Computed values

cubic Cs₂SnCl₆(110) with a cubic InP(110) overlayer | r²SCAN+rVV10 with HSE06 band edges | valence offset (film less substrate): 2.52 eV | conduction offset (film less substrate): -0.0145 eV
monoclinic SrBi₂O₄(100) with a B1 MgO(100) overlayer | r²SCAN+rVV10 with HSE06 band edges | valence offset (film less substrate): -0.536 eV | conduction offset (film less substrate): 2.62 eV
monoclinic La₂Si₂O₇(001) with a trigonal La₂O₃(0001) overlayer | r²SCAN+rVV10 with HSE06 band edges | valence offset (film less substrate): 0.829 eV | conduction offset (film less substrate): -0.845 eV
Fm-3m CaF2(110) on I-4 ZnAl2Se4(100) | r²SCAN+rVV10 with HSE06 band edges | valence offset (film less substrate): -1.72 eV | conduction offset (film less substrate): 4.54 eV
orthorhombic Ca₂SnO₄(010) with a monoclinic AlGa₃N₄(010) [wurtzite (11-20)] overlayer | r²SCAN+rVV10 with HSE06 band edges | valence offset (film less substrate): 1.26 eV | conduction offset (film less substrate): 0.522 eV
cubic InP(100) with an orthorhombic CaNb₂O₄(100) overlayer | r²SCAN+rVV10 with HSE06 band edges | valence offset (film less substrate): 0.749 eV | conduction offset (film less substrate): 1.46 eV
defect chalcopyrite ZnAl₂Te₄(100) with a cubic ZnTe(100) overlayer | r²SCAN+rVV10 with HSE06 band edges | valence offset (film less substrate): 0.267 eV | conduction offset (film less substrate): 0.105 eV
monoclinic ZrSe₃(001) with a monoclinic SrNb₂O₆(010) overlayer | r²SCAN+rVV10 with HSE06 band edges | valence offset (film less substrate): -1.95 eV | conduction offset (film less substrate): 1.62 eV
tetragonal AlGaAs₂(001) [zincblende (100)] with a trigonal TiS₂(0001) overlayer | r²SCAN+rVV10 with HSE06 band edges | valence offset (film less substrate): -0.0881 eV | conduction offset (film less substrate): -1.22 eV
cubic Si(100) with a B1 NaH(100) overlayer | r²SCAN+rVV10 with HSE06 band edges | valence offset (film less substrate): -1.39 eV | conduction offset (film less substrate): 2.39 eV
rhombohedral Al₂O₃(01-12) with a monoclinic ScNbO₄(010) overlayer | r²SCAN+rVV10 with HSE06 band edges | valence offset (film less substrate): -0.464 eV | conduction offset (film less substrate): -3.52 eV
I41/amd Mg2NF(001) on Pa-3 ZnSe2(100) | r²SCAN+rVV10 with HSE06 band edges | valence offset (film less substrate): -0.164 eV | conduction offset (film less substrate): 1.86 eV
Cmc21 K2S3(110) on Pbca ZnSb(001) | r²SCAN+rVV10 with HSE06 band edges | valence offset (film less substrate): -1.32 eV
cubic SrO(100) with a cubic InAs(110) overlayer | r²SCAN+rVV10 with HSE06 band edges | valence offset (film less substrate): 1.34 eV | conduction offset (film less substrate): -3.14 eV
α-Ge₃N₄(10-10) with a tetragonal CuInSe₂(110) overlayer | r²SCAN+rVV10 with HSE06 band edges | valence offset (film less substrate): 0.616 eV | conduction offset (film less substrate): -2.47 eV
cubic KZnF₃(110) with an orthorhombic LaScO₃(001) overlayer, fit 2 | r²SCAN+rVV10 with HSE06 band edges | valence offset (film less substrate): 1.82 eV | conduction offset (film less substrate): 1.28 eV
orthorhombic Na₂S₅(110) with an orthorhombic LaLuO₃(100) overlayer | r²SCAN+rVV10 with HSE06 band edges | valence offset (film less substrate): -0.750 eV | conduction offset (film less substrate): 3.03 eV
rhombohedral LiCoO₂(10-14) with a rock-salt NiO(100) overlayer | r²SCAN+rVV10 with HSE06 band edges | valence offset (film less substrate): 0.201 eV | conduction offset (film less substrate): 0.576 eV
orthorhombic Sb₂Se₃(100) with a cubic InSb(110) overlayer | r²SCAN+rVV10 with HSE06 band edges | valence offset (film less substrate): 0.741 eV | conduction offset (film less substrate): -0.512 eV
P63/mmc MoS2(0001) on Fm-3m LiI(100), fit 2 | r²SCAN+rVV10 with HSE06 band edges | valence offset (film less substrate): 0.542 eV | conduction offset (film less substrate): -2.98 eV
hexagonal CaIn₂P₂(0001) with a β-ThCl₄(101) overlayer | r²SCAN+rVV10 with HSE06 band edges | valence offset (film less substrate): -4.04 eV | conduction offset (film less substrate): -0.0981 eV
TiO₂(100) [P4₂/mnm] with a tetragonal SnO₂(101) overlayer | r²SCAN+rVV10 with HSE06 band edges | valence offset (film less substrate): -0.333 eV | conduction offset (film less substrate): -0.855 eV
monoclinic As₂Se₃(010) with an orthorhombic Ba₃P₄(110) overlayer | r²SCAN+rVV10 with HSE06 band edges | valence offset (film less substrate): 0.698 eV | conduction offset (film less substrate): -0.196 eV
cubic ScPdSb(100) with a cubic PbS(100) overlayer | r²SCAN+rVV10 with HSE06 band edges | valence offset (film less substrate): -0.758 eV | conduction offset (film less substrate): -0.715 eV